monoclinic Li6Zr2O7 (C2/c) by r2SCAN → ΔE_f -2.8 eV per atom